Computed values

## reaction of the F⁻ anion with Si(OSiH3)(OH)F–OSiH3 (model compound for SiO2) that cleaves the Si–O linkage in water, extra explicit waters: 3, etchant: 1 M, mechanism: associative
PBE0-D3(BJ)/SMD//B3LYP-D4 results
remark: this method missed its lab check
Δ‡G at 25 °C (greatest increase from the reactants or any preceding local minimum): 69.0 kJ/mol
log10(k_Eyring/s⁻¹) per bond at 25 °C with 1 mol/L etchant: 0.7